According to r²SCAN, copper replacing manganese (CuMn) in CrB-type BMn (1-in-12 replacement) has a cell length a of 2.992 angstrom, a unit-cell edge length b of 7.621 angstrom, a lattice parameter c of 2.945 angstrom, an average distance from the impurity site to the 7 nearest atoms of 2.232 angstrom and a lattice volume change on a per-atom basis of 0.625 %.

According to r²SCAN, niobium replacing tantalum (NbTa) in RhTa (P21/m) (1-in-16 replacement) has a cell length a of 2.830 angstrom, a unit-cell edge length b of 4.586 angstrom, a lattice parameter c of 4.902 angstrom, an average distance from the impurity site to the 12 nearest atoms of 2.849 angstrom and a lattice volume change on a per-atom basis of -0.015 %.

According to GGA-PBEsol, Si11Sn (P31m) has a cell length a of 6.729 angstrom and a lattice parameter c of 6.425 angstrom.

According to r²SCAN, selenium replacing iron (SeFe) in R-phase BiFeO3 (1-in-8 replacement) has a cell length a of 5.621 angstrom, a lattice parameter c of 14.18 angstrom, an average distance from the impurity site to the 6 nearest atoms of 2.118 angstrom and a lattice volume change on a per-atom basis of 3.833 %.

At the r²SCAN level, ZrTiN2 (I41/amd) shows a cell length a of 4.443 angstrom and a lattice parameter c of 8.815 angstrom.

According to r²SCAN, Co4NbPt (F-43m) has a cell length a of 6.708 angstrom.

At the r²SCAN level, Sb substituting for Zn in CdZnGeO4 (Imma) (1 in 4) shows a cell length a of 5.983 angstrom, a unit-cell edge length b of 6.258 angstrom, a lattice parameter c of 8.966 angstrom, an average distance from the impurity site to the 6 nearest atoms of 2.267 angstrom and a lattice volume change on a per-atom basis of 3.803 %.

At the r²SCAN level, Ni4Pd4Pt (I4/mmm) shows a cell length a of 8.073 angstrom and a lattice parameter c of 3.655 angstrom.

According to r²SCAN, Ta substituting for Zn in chalcopyrite ZnSnP2 (I-42d) (1 in 8) has a cell length a of 5.681 angstrom, a lattice parameter c of 11.37 angstrom, an average distance from the impurity site to the 4 nearest atoms of 2.403 angstrom and a lattice volume change on a per-atom basis of 1.431 %.

At the GGA-PBEsol level, bismuth replacing silver (BiAg) in monoclinic Ag2CO3 (1-in-12 replacement) shows a cell length a of 3.309 angstrom, a unit-cell edge length b of 9.612 angstrom, a lattice parameter c of 5.301 angstrom, an average distance from the impurity site to the 3 nearest atoms of 2.414 angstrom and a lattice volume change on a per-atom basis of 9.931 %.

At the r²SCAN level, Ir substituting for Ge in beta-Ge3N4 (P63/m) (1 in 18) shows a cell length a of 7.990 angstrom, a lattice parameter c of 3.085 angstrom, an average distance from the impurity site to the 4 nearest atoms of 1.975 angstrom and a lattice volume change on a per-atom basis of 0.216 %.

At the r²SCAN level, Sn substituting for Mg in Mg2PdAu6 (C2/m) (1 in 8) shows a cell length a of 12.52 angstrom, a unit-cell edge length b of 3.970 angstrom, a lattice parameter c of 6.571 angstrom, an average distance from the impurity site to the 12 nearest atoms of 2.931 angstrom and a lattice volume change on a per-atom basis of 0.940 %.

According to GGA-PBEsol, N6Nb2TiV3 (P1) has a cell length a of 4.192 angstrom, a unit-cell edge length b of 5.144 angstrom and a lattice parameter c of 6.023 angstrom.

At the r²SCAN level, titanium replacing niobium (TiNb) in Nb2Rh9Zn (P4/mmm) (x_Ti = 25%) shows a cell length a of 3.840 angstrom, a lattice parameter c of 11.50 angstrom, an average distance from the impurity site to the 12 nearest atoms of 2.708 angstrom and a lattice volume change on a per-atom basis of -0.612 %.

According to r2SCAN+rVV10, PtS2Se2Ta (P3m1) has a cell length a of 3.529 angstrom and a lattice parameter c of 11.66 angstrom.

According to r²SCAN, CaGePdZn2 (Imm2) has a cell length a of 4.182 angstrom, a unit-cell edge length b of 4.253 angstrom, a lattice parameter c of 10.47 angstrom, a D_calc of 6.238 g/cm^3, an average nearest-neighbor distance ⟨dNN⟩ of 2.635 angstrom and a shortest interatomic distance of 2.468 angstrom.